Calculated properties

| compound | space group | case | functional | remark | result |
|---|---|---|---|---|---|
| MgCdY₆Al₄ | P4/mmm, tetragonal | 1:1 superlattice | HISS | - | theoretical band gap 0.00 eV |
| Co₄Pt₂Cu₃Ni₃ | Pmc2₁, orthorhombic | 2:2 superlattice | r2SCAN | doubtful: it includes the strain energy of another functional's geometry | formation energy 0.03 eV/atom |
| Rb₂Pt₃Se₂S₂ | Fmm2, orthorhombic | 1:1 superlattice | GW (G0W0@PBE) | - | theoretical band gap 2.09 eV |
| TaNi2Al | Fm-3m | - | r2SCAN | - | bulk modulus 210 GPa |
| Ti₁₀VCr | P6̄2m, hexagonal | 2:2 superlattice | PBEsol | - | volume 16.0 Å³/atom |
| Sc3Cu2 | P-3m1 | - | PET-MAD-S 1.6 (machine-learned potential) | - | formation energy -0.13 eV/atom |
| Ba₂Cu₂AsSb | Pmma, orthorhombic | - | PET-OMat-S (machine-learned potential) | - | elastic Debye temperature 247.2 K |
| delta-Pd₂Al₃ | - | - | PET-OMat-S (machine-learned potential) | - | formation energy -0.78 eV/atom |
| CaYSeS | P4/mmm, tetragonal | 1:1 superlattice | HSE06 | - | formation energy -2.13 eV/atom |
| ordered Hf₀.₅Ti₀.₅Ag | P2₁/m, monoclinic | 4:4 superlattice | r2SCAN | - | formation energy -0.07 eV/atom |
| Zr₆FeSe₂ | P6̄2m, hexagonal | - | HSE06 | - | formation energy -0.61 eV/atom |
| Ni₂GaSnAl | P2/m, monoclinic | 1:1 superlattice | LDA | doubtful: it includes the strain energy of another functional's geometry | formation energy -0.43 eV/atom |
| Cs2BaSrSb2 | Pccm | 1 + 1 superlattice | HSE06 | - | theoretical band gap 1.57 eV |
| cubic antiperovskite Sr₃SnO | - | - | r2SCAN | - | formation energy -1.71 eV/atom |
| 2H delafossite silver aluminum oxide | - | - | PBEsol+D3 | - | formation energy -2.19 eV/atom |
| RhPb₂ | Cmce, orthorhombic | - | PBEsol | - | density of states within about 0.4 eV of the Fermi level 0.492 states/eV per atom |
| MgZnC | F4̄3m, cubic | 1:1 superlattice | PBEsol+D3 | - | formation energy 0.33 eV/atom |
| VSe₂H | - | nanosheet, bilayer, one layer rotated by 180°, Se directly above Se | HISS | - | theoretical smallest direct gap 2.783 eV |
| Mg₂Pt₂AlGa | P3̄m1, trigonal | 2:2 superlattice | HSE06 | doubtful: it includes the strain energy of another functional's geometry | formation energy -0.85 eV/atom |
| CaHfSb₂ | R3̄m, rhombohedral | - | PET-OMat-S (machine-learned potential) | - | elastic constant C44 44.99 GPa; highest zone-centre vibration of the computed cell 183.6 cm⁻¹; Poisson's ratio (Hill average) 0.291; longitudinal speed of sound in a polycrystal 3.717 km/s; transverse speed of sound in a polycrystal 2.019 km/s; elastic Debye temperature 220.5 K |
| TiCo | Pm-3m | - | mTASK | - | density of states within about 0.4 eV of the Fermi level 0.487 states/eV per atom; spin polarisation near the Fermi level 56.00 %; largest spin moment on one atom 1.443 μB |
| Zr2InAl | Cmmm | - | OFR2 | - | theoretical band gap 0.00 eV |
| InSb2Te4 | - | sheet, two layers, turned 180°, Te over a deeper Te | LDA | - | work function 4.63 eV |
| WSiO₄ | I4₁md, tetragonal | - | PBEsol+SOC | - | theoretical band gap 0.40 eV |